Simulation summary

bare Ru(0001), tetrakis(dimethylamido)hafnium adsorbed on a full inhibitor layer of 1,3-diisopropylimidazol-2-ylidene (bound by IiPr → C9H15N2* + ½ H2; 1.9 per nm²), 1.57 nm² cell by transition-state theory on rev-vdW-DF2//r2SCAN+rVV10 (remark: not checked against measurements; with estimated vibrations) → log10(k_des/s⁻¹) for molecular desorption at 150 °C 12.8
bare TiN(100) slab, trimethylgallium adsorbed on a full inhibitor layer of butanethiol (bound by BuSH → C4H9S* + ½ H2; 5.6 per nm²), less one molecule per cell,, slab cell with a surface area of 1.78 nm² by transition-state theory on r2SCAN+rVV10 (remark: not checked against measurements; the reference layer relaxed to a lower form; with estimated vibrations) → log10(k_des/s⁻¹) for molecular desorption at 150 °C 12.4